DFT results

formula & functional & remark & r(P···F) of the scissile bond in the transition structure [Å] & imaginary frequency of the transition state (magnitude, rigid slab) [cm^-1] & net QTAIM charge on the adsorbate in the transition state [e] & ΔZPE‡ (forward) [eV] \\
\hline
the reaction POF3* → PF2O* + F* on Pt(111) & rev-vdW-DF2 & the saddle is mainly another motion than the bond's breaking & 1.67 & 66 & -0.47 & -0.04 \\